Simulation summary

1. orthorhombic IrGa (Pnma): WC N(E) within ~0.2 eV of EF 0.503 states/eV per atom